| Crystal | Space group | Theory | Volume [Å3/atom] |
|---|---|---|---|
| zincblende GaSb | F-43m | MACE-MPA-0 (machine-learned potential) | 29.8 |
| ordered Zr0.5Ti0.5Si2 | F222 | MACE-MPA-0 (machine-learned potential) | 15.3 |